Calculated properties

## triclinic In6GaSb7 in P1, neutral gallium on the antimony site (site 7 of 7), 28-atom supercell, referenced to the pure elements
LDA results
remark: doubtful: it includes the strain energy of another functional's geometry
energy of formation: 1.40 eV

## trigonal Zr3Cr8Al in P3m1, neutral chromium vacancy (site 2 of 4), 36-atom supercell, referenced to the pure elements
mBEEF results
remark: doubtful: it includes the strain energy of another functional's geometry
energy of formation: 1.68 eV

## tetragonal La2H5 in I41/amd, neutral interstitial oxygen atom, H-rich environment, 28 atoms per supercell
HSE06 results
remark: doubtful: it includes the strain energy of another functional's geometry
energy of formation: -5.03 eV

## monoclinic AgSn2InTe4 in P2/m, neutral silver vacancy, 32-atom supercell, referenced to the pure elements
r2SCAN+SOC results
remark: doubtful: it includes the strain energy of another functional's geometry
energy of formation: 0.12 eV

## defect stannite ZnGa2Se4 in I-42m, neutral gallium interstitial, 35-atom supercell, referenced to the pure elements
r2SCAN+D3(BJ) results
energy of formation: 2.90 eV

## tetragonal ordered CdSe0.6Te0.4 in I-4m2, neutral cadmium vacancy (site 1 of 3), 30-atom supercell, referenced to the pure elements
HSE06 results
remark: doubtful: it includes the strain energy of another functional's geometry
energy of formation: 2.72 eV

## BaPtIn5 in P4/mmm, neutral Pt-on-In antisite (3-fold site), 28-atom cell, from the pure elements
r2SCAN+SOC results
energy of formation: 0.59 eV

## hexagonal HfSe in P63/mmc, neutral selenium vacancy, Se-rich environment, 36 atoms per supercell
PBEsol results
energy of formation: 4.00 eV

## trigonal Pt5S5Se3Te2 in P3m1, neutral platinum on the selenium site (site 2 of 3), 45-atom supercell, referenced to the pure elements
PET-MAD-S 1.6 (machine-learned potential) results
remark: doubtful: it includes the strain energy of another functional's geometry
energy of formation: 1.53 eV

## hexagonal YRh3Cu2 in P6/mmm, neutral copper on the rhodium site, 36-atom supercell, referenced to the pure elements
SevenNet-l3i5 (machine-learned potential) results
energy of formation: 0.12 eV

## PbCd5S6 in Pm, neutral S interstitial, 24-atom cell, from the pure elements
PET-OMat-S (machine-learned potential) results
energy of formation: 2.11 eV

## tetragonal RbPb2Br5 in I4/mcm, neutral interstitial fluorine atom, 32-atom supercell, referenced to the pure elements
PBEsol results
energy of formation: -0.76 eV